Simulation summary

With r²SCAN+D3(BJ), we obtain for ordered MgBr0.5I1.5 (Pm, no. 6) (+1.5% uniaxial strain parallel to [010]) (remark: without LO-TO splitting) a top zone-centre optical mode of 271 cm⁻¹. Calculations on BaSe2S (P-42_1m, no. 113) (under uniaxial strain of -3% in the [100] direction, other dimensions fixed) with HISS (remark: without LO-TO splitting) yield a top zone-centre optical mode of 421 cm⁻¹.